First-principles data

Sc2HgSe4 [P2/m]; HSE06 hybrid DFT; computed direct gap Eg^dir: 1.41 eV
La2BrCl2 [C2/m]; HSE06 hybrid DFT; computed direct gap Eg^dir: 0.95 eV
Cs2Sb [I4/m]; HSE06 hybrid DFT; computed direct gap Eg^dir: 0.44 eV
ordered ZrI0.5Br1.5 [Cm]; HSE06 hybrid DFT; computed direct gap Eg^dir: 0.97 eV
PbSnTeSe [R3m]; HSE06 hybrid DFT; computed direct gap Eg^dir: 0.41 eV
NbCr3Li2O8 [P63mc]; r²SCAN+U; computed direct gap Eg^dir: 2.22 eV
LuOF [Pnma]; HSE06 hybrid DFT; computed direct gap Eg^dir: 7.57 eV
ordered Cs0.5K0.5Cl [Fm-3m]; r²SCAN0; computed direct gap Eg^dir: 7.54 eV; crystallographic density Dx: 3.18 g/cm^3; energy above the convex hull of competing phases: 63 meV per atom
AgCsCl2 [I4/mcm]; HSE06 hybrid DFT; computed direct gap Eg^dir: 3.76 eV
Ir2BiSbS2 [P21]; HSE06 hybrid DFT; computed direct gap Eg^dir: 1.98 eV
Tm4O5Te [P-3m1]; HSE06 hybrid DFT (remark: 4f levels left out); computed direct gap Eg^dir: 1.17 eV
ice XI (H2O); HSE06 hybrid DFT; computed direct gap Eg^dir: 7.54 eV; crystallographic density Dx: 0.97 g/cm^3; energy above the convex hull of competing phases: -366 meV per atom [measured: density 0.92 g/cm³ (ice XI (orthorhombic)); H2O (ice, P63/mmc): optical gap 7.4 eV (ultraviolet absorption edge)]
VO [C2/m]; HSE06 hybrid DFT; computed direct gap Eg^dir: 3.41 eV; crystallographic density Dx: 5.64 g/cm^3 [measured: VO (rock salt, Fm-3m): density 5.55 g/cm³ (298.15 K, highly defective lattice, about 15% below X-ray density, pyknometry)]
NiMg3O4 [Pm-3m]; HSE06+D3; computed direct gap Eg^dir: 5.55 eV; crystallographic density Dx: 4.56 g/cm^3
KAsF6 [P-31c]; HSE06 hybrid DFT; computed direct gap Eg^dir: 8.48 eV; crystallographic density Dx: 2.56 g/cm^3
BaCu2S2 [Pnma]; r2SCAN meta-GGA; computed direct gap Eg^dir: 1.34 eV [measured: band gap 2.3 eV (α)]